Simulation summary

When an atomically thin sheet of Ga2TeSe is calculated with PET-MAD-S 1.6+D3(BJ) (machine-learned potential), the heat of formation is -0.48 eV/atom. When SnZnCo (Amm2) is calculated with rMS-RPBEl (remark: doubtful: it includes the strain energy of another functional's geometry), the heat of formation is -0.05 eV/atom. We ran LDA on GaAu2 (Pnma) (remark: doubtful: it includes the strain energy of another functional's geometry) and found that its heat of formation is -0.10 eV/atom. When MnCrAsP (Pm) (1/1 SL) is calculated with LDA (remark: doubtful: it includes the strain energy of another functional's geometry), the heat of formation is -0.44 eV/atom. We ran r2SCAN on AgAuZnGeTe4 (P2) (2 + 2 superlattice) and found that its heat of formation is -0.19 eV/atom. We ran LDA on Zn2PtPdO4 (R-3m) (2/2 SL) (remark: doubtful: it includes the strain energy of another functional's geometry) and found that its heat of formation is -1.16 eV/atom. We ran PBEsol on CdKTlO2 (I4mm) and found that its heat of formation is -0.82 eV/atom. When GaIr2Ge (Pmc21) (1/1 SL) is calculated with r2SCAN, the heat of formation is -0.36 eV/atom.